Computed values

triclinic Mg2Ga2C5N10 in P-1, triclinic / r²SCANh / calculated band gap 3.97 eV
cubic Au3Ac3As4 in I-43d, cubic / HSE06 hybrid DFT / calculated least direct gap 0.54 eV / calculated band gap with spin-orbit coupling 0.39 eV
cubic SnIn3O6 in Ia-3, cubic / r2SCAN meta-GGA / least plasma energy over polarisations 3.10 eV / ratio of the second-greatest to the greatest of the three principal plasma energies 1 / share of sunlight that a flat surface absorbs 58 % / transmittance of daylight through a film 10 nm thick 96 % / plasmonic quality −ε1/ε2 at 633 nm 0.00 / reflectance at 633 nm 2 %
hexagonal Mo2Si3As3SeS3 in P-6, hexagonal / r²SCAN+D4 / calculated band gap 1.00 eV
hexagonal MoV5N6 in P-62m, hexagonal / phonons alone in r²SCAN, at 300 K / mean free path of electrons at 300 K in r2SCAN 25.8 nm
tetragonal InAu6Y2 in I4/mmm, tetragonal / r2SCAN meta-GGA / volume 20.4 Å³/atom
tetragonal Nb2Fe2Pb3BaO12 in P4_2nm, tetragonal / r2SCAN meta-GGA / calculated band gap 1.81 eV
trigonal Nb3SnBaKO9 in P3m1, trigonal / r2SCAN meta-GGA / spin polarisation of the current, negative for the minority spin 0.00 % / lowest plasma frequency of any direction 3.17 eV / highest plasma frequency of any direction 3.55 eV / resistivity times mean free path 22.8 10⁻¹⁶ Ω m² / resistivity times mean free path, along the best axis 21.7 10⁻¹⁶ Ω m² / resistivity times mean free path, along the worst axis 25.5 10⁻¹⁶ Ω m²
orthorhombic ZnPrRbS3 in Pnma, orthorhombic, (101) face / r²SCAN+rVV10 / surface energy 0.54 J/m2
rhombohedral CuPt2Ba in R-3m, rhombohedral / r2SCAN meta-GGA / net moment 0.00 μB/atom
HgZnSiSe4 in I-4 / r²SCAN+rVV10 / energy of formation -0.53 eV/atom
rhombohedral Ga3NaN3H in R3m, rhombohedral / r2SCAN meta-GGA / lattice thermal conductivity in its best direction at 300 K by the Boltzmann equation in r2SCAN 47.33 W/(m K)
rhombohedral La4Ca3Si4S5 in R-3m, rhombohedral / r2SCAN meta-GGA / calculated band gap 0.00 eV
orthorhombic Nb3O7F in Cmm2, orthorhombic / HSE06 hybrid DFT / energy of formation -2.77 eV/atom
orthorhombic MoHf2O6 in Pbcn, orthorhombic, temperature: 300 / Boltzmann equation in r²SCAN+U / mean width of the phonons, as a share of their frequency, in r2SCAN+U at 300 K 1.4 % / share of the lattice thermal conductivity that is tunnelling between modes at 300 K by the Boltzmann equation in r2SCAN+U 6.34 %
CuPSe in Pnma / r2SCAN meta-GGA / density 4.97 g/cm³ / cohesive energy 3.45 eV/atom / states at Fermi level 0.181 per eV per atom
orthorhombic ZrPbS3 in Pnma, orthorhombic, temperature: 600, bands: hse06, carriers: electrons, doping: 19 / r²SCAN's bands fitted to HSE06's (with spin-orbit coupling) / band gap of the bands used, in HSE06 with spin-orbit coupling 1.41 eV
cubic Sc7ZnN8 in Fm-3m, cubic, (100) face / r2SCAN meta-GGA / surface energy 1.25 J/m2
tetragonal Ga2Cu2Ba in I4/mmm, tetragonal, (105) face / r2SCAN meta-GGA / surface energy 0.75 J/m2
tetragonal TcZrGe in P4/nmm, tetragonal / r2SCAN meta-GGA / largest atomic moment 0.77 μB / magnetisation 0.22 T / size of the spin polarisation at Fermi level 21 % / lead of parallel spins over the best other order 18.6 meV per magnetic atom
rhombohedral ZrHf2ScC4 in R-3m, rhombohedral / r2SCAN meta-GGA / shear modulus 151 GPa / Young's modulus 368 GPa
tetragonal TmSbO in P4/nmm, tetragonal / a learned potential, on a structure that the potential relaxed and DFT didn't / volume by a learned potential, on a structure that it relaxed and DFT didn't 19.50 Å³ per atom / formation energy by a learned potential, on a structure that it relaxed and DFT didn't -2.416 eV per atom / energy above rivals by a learned potential, on a structure that it relaxed and DFT didn't 58 meV per atom
tetragonal GaInPt2Ta2 in P-4m2, tetragonal, temperature: 300 / Boltzmann equation in the hybrid HSE06 / mean lattice thermal conductivity in HSE06 at 300 K 18.1 W/(m K) / lattice thermal conductivity in its worst direction at 300 K by the Boltzmann equation in HSE06 17.03 W/(m K) / ratio of the best direction's lattice thermal conductivity to the worst's at 300 K by the Boltzmann equation in HSE06 1.10 / mean width of the phonons, as a share of their frequency, at 300 K by the Boltzmann equation in HSE06 0.33 % / share of the lattice thermal conductivity that is tunnelling between modes at 300 K by the Boltzmann equation in HSE06 0.28 %
triclinic Hf2YbSmSi8C3N11 in P1, triclinic / Boltzmann equation in r²SCAN / share of the lattice thermal conductivity that is tunnelling between modes at 300 K by the Boltzmann equation in r2SCAN 25.74 % / ratio of the best direction's lattice thermal conductivity to the worst's at 300 K by the Boltzmann equation in r2SCAN 1.18 / lattice thermal conductivity in its worst direction at 300 K by the Boltzmann equation in r2SCAN 1.73 W/(m K) / mean width of the phonons, as a share of their frequency, in r2SCAN at 300 K 3.9 % / mean lattice thermal conductivity in r2SCAN at 300 K 1.94 W/(m K)
K2CuAl3Te6 in C2/c, temperature: 300 / r2SCAN meta-GGA / lattice thermal conductivity in its best direction at 300 K by the Boltzmann equation in r2SCAN 0.43 W/(m K) / mean lattice thermal conductivity with one isotope of each element at 300 K by the Boltzmann equation in r2SCAN 0.35 W/(m K) / share of the heat-carrying phonons' scattering that is by four-phonon collisions at 300 K by the Boltzmann equation in r2SCAN 26.5 % / free path beyond which half of the heat is carried at 300 K by the Boltzmann equation in r2SCAN 1.4 nm / lattice thermal conductivity along a at 300 K by the Boltzmann equation in r2SCAN 0.43 W/(m K) / lattice thermal conductivity along b at 300 K by the Boltzmann equation in r2SCAN 0.40 W/(m K)
tetragonal Al4CuSc in P4/mmm, tetragonal / DFT (PBEsol) / resistivity at 300 K of a square wire 8 nm wide 22.9 μΩ cm
LaRuB4 in Pbam, (110) surface / r2SCAN meta-GGA / surface energy 2.22 J/m2
trigonal SbSe in P-3m1, trigonal / r²SCAN with spin-orbit coupling / inversion energy by r2SCAN (negative if inverted) -0.35 eV
Ba6Fe4Ga2Si3O21 in P2, element: O / r²SCAN, initial state alone / mean initial-state estimate of the O 1s binding energy 528.33 eV / range of the initial-state estimates of O 1s over the sites 3.77 eV
monoclinic CuSi4O8N2Cl in P2_1/m, monoclinic / r²SCAN+rVV10 / shear modulus 20 GPa / Young's modulus 52 GPa
rhombohedral Be4HgTe4S in R3m, rhombohedral / r2SCAN meta-GGA / volume 23.2 Å³/atom
cubic PbPdTi in F-43m, cubic, temperature: 600, bands: hse06, carriers: electrons, doping: 19 / strained cells' stresses (r²SCAN) / longitudinal modulus, as AMSET was given it 174 GPa